According to r2SCAN, Au1 Rh2 Zr1 (P4/mmm) has an electric field gradient V_zz at Zr of -0.42 ×10²¹ V/m², a quadrupole asymmetry parameter for zirconium of 0.00, a magnitude of C_Q(Zr) of 1.81 MHz, a highest ν_NQR(Zr) of 0.543 MHz, an electric field gradient V_zz at Rh of -5.44 ×10²¹ V/m² and a quadrupole asymmetry parameter for rhodium of 0.06. At the r2SCAN level, Pa2N3F (C2/m) shows an electric field gradient V_zz at F of -0.89 ×10²¹ V/m² and a quadrupole asymmetry parameter for fluorine of 0.15. At the r2SCAN level, Hf3 N1 Pt2 Ti1 (Immm) shows an electric field gradient V_zz at Ti of -8.68 ×10²¹ V/m², a quadrupole asymmetry parameter for titanium of 0.34, a magnitude of C_Q(Ti) of 51.8 MHz, a highest ν_NQR(Ti) of 11.0 MHz, an electric field gradient V_zz at N of 2.95 ×10²¹ V/m² and a quadrupole asymmetry parameter for nitrogen of 0.14. At the r2SCAN level, Rh1 Zn4 (I4/m) shows an electric field gradient V_zz at Rh of 3.54 ×10²¹ V/m², a quadrupole asymmetry parameter for rhodium of 0.00, an electric field gradient V_zz at Zn of -4.09 ×10²¹ V/m², a quadrupole asymmetry parameter for zinc of 1, a magnitude of C_Q(Zn) of 12.1 MHz and a highest ν_NQR(Zn) of 3.19 MHz. According to r2SCAN, leonardsenite (MgAlF5·2H2O) has an electric field gradient V_zz at Mg of -0.37 ×10²¹ V/m², a quadrupole asymmetry parameter for magnesium of 0.52, a magnitude of C_Q(Mg) of 1.76 MHz, a highest ν_NQR(Mg) of 0.505 MHz, an electric field gradient V_zz at Al of 1.38 ×10²¹ V/m² and a quadrupole asymmetry parameter for aluminum of 0.08. According to r2SCAN, Ag1 Au7 (Fm-3m) has an electric field gradient V_zz at Ag of 0.00 ×10²¹ V/m². According to r2SCAN, Co1 Mo5 Ta6 (Immm) has an electric field gradient V_zz at Co of 1.11 ×10²¹ V/m², a quadrupole asymmetry parameter for cobalt of 0.16, a magnitude of C_Q(Co) of 11.3 MHz and a highest ν_NQR(Co) of 2.41 MHz. At the r²SCAN+rVV10 level, F1 Hf1 Rb1 Se2 (P2_1/m) shows an electric field gradient V_zz at Rb of -2.74 ×10²¹ V/m², a quadrupole asymmetry parameter for rubidium of 0.15, a magnitude of C_Q(Rb) of 8.83 MHz, a highest ν_NQR(Rb) of 4.43 MHz, an electric field gradient V_zz at Hf of -15.4 ×10²¹ V/m² and a quadrupole asymmetry parameter for hafnium of 0.01. According to r2SCAN, Hf1 Pt1 Zr1 (Pnma) has an electric field gradient V_zz at Hf of 13.6 ×10²¹ V/m², a quadrupole asymmetry parameter for hafnium of 0.05, a magnitude of C_Q(Hf) of 1106 MHz, a highest ν_NQR(Hf) of 237 MHz, an electric field gradient V_zz at Zr of -5.36 ×10²¹ V/m² and a quadrupole asymmetry parameter for zirconium of 0.01. According to r2SCAN, Mg2 Pd2 Sc3 (C2/m) has an electric field gradient V_zz at Mg of -0.43 ×10²¹ V/m², a quadrupole asymmetry parameter for magnesium of 0.74, a magnitude of C_Q(Mg) of 2.06 MHz, a highest ν_NQR(Mg) of 0.569 MHz, an electric field gradient V_zz at Pd of 8.78 ×10²¹ V/m² and a quadrupole asymmetry parameter for palladium of 0.73. According to r2SCAN, In1 O2 Sc3 (Pmmn) has an electric field gradient V_zz at In of 10.5 ×10²¹ V/m², a quadrupole asymmetry parameter for indium of 0.44, a magnitude of C_Q(In) of 195 MHz, a highest ν_NQR(In) of 32.1 MHz, an electric field gradient V_zz at O of -1.04 ×10²¹ V/m² and a quadrupole asymmetry parameter for oxygen of 0.03. At the r²SCAN+rVV10 level, Rb3ScAs2 (Ibam) shows an electric field gradient V_zz at Sc of -2.68 ×10²¹ V/m², a quadrupole asymmetry parameter for scandium of 0.34, a magnitude of C_Q(Sc) of 14.3 MHz, a highest ν_NQR(Sc) of 3.02 MHz, an electric field gradient V_zz at As of 4.52 ×10²¹ V/m² and a quadrupole asymmetry parameter for arsenic of 0.23. At the r2SCAN level, Ga6 Ru1 Sr2 (P-3m1) shows an electric field gradient V_zz at Sr of 2.58 ×10²¹ V/m², a quadrupole asymmetry parameter for strontium of 0.00, a magnitude of C_Q(Sr) of 19.0 MHz, a highest ν_NQR(Sr) of 3.17 MHz, an electric field gradient V_zz at Ru of -0.62 ×10²¹ V/m² and a quadrupole asymmetry parameter for ruthenium of 0.00. According to r2SCAN, Ag1 Ga1 Sr2 (P2_1/m) has an electric field gradient V_zz at Ag of -15.2 ×10²¹ V/m², a quadrupole asymmetry parameter for silver of 0.25, an electric field gradient V_zz at Ga of 3.65 ×10²¹ V/m², a quadrupole asymmetry parameter for gallium of 0.22, a magnitude of C_Q(Ga) of 15.1 MHz and a highest ν_NQR(Ga) of 7.61 MHz. According to r²SCAN+U, MgSnVF6 (P-31c) has an electric field gradient V_zz at Mg of 0.36 ×10²¹ V/m², a quadrupole asymmetry parameter for magnesium of 0.00, a magnitude of C_Q(Mg) of 1.75 MHz, a highest ν_NQR(Mg) of 0.525 MHz, an electric field gradient V_zz at Sn of -1.73 ×10²¹ V/m² and a quadrupole asymmetry parameter for tin of 0.00. According to r²SCAN+U, Co1 Mn2 O24 P6 Ti3 (P1) has an electric field gradient V_zz at Co of 9.99 ×10²¹ V/m², a quadrupole asymmetry parameter for cobalt of 0.30, a magnitude of C_Q(Co) of 101 MHz and a highest ν_NQR(Co) of 21.5 MHz.